When the reaction O-H* + Si(nPr)(OMe)3 → O-Si(nPr)(OMe)2* + MeOH (Si(nPr)(OMe)3 = trimethoxy(propyl)silane) on amorphous Ta2O5 surface with an OH density of 4.7 nm⁻² (1.27 nm² cell, gas at 10 Pa) is calculated with transition-state theory on r²SCAN+rVV10 (remark: this method missed its lab check on sticking probabilities; one patch of a glass that a learned potential made; the saddle may be that of another motion; the slab has a lower form), the activation energy for reaction out of the adsorbed state from the Arrhenius equation at 250 °C is 1.10 eV, the log10(ν / s⁻¹) of the reaction out of the adsorbed state at 250 °C is 13.1, the base-10 logarithm of the unimolecular rate constant from the adsorbed state in s⁻¹ at 250 °C is 2.4 and the log10 γ (γ = reaction probability per collision) at 250 °C is -4.7.